| Compound | System | lab value | Theory | Calculated smallest direct gap [eV] |
|---|---|---|---|---|
| zinc-blende cadmium(II) oxide | (110) slab, t$_{film}$ = 5.5 Å | bulk CdO (Fm-3m): smallest direct gap = 2.3 eV (approximate) | DFT (PBEsol) | 0.845 |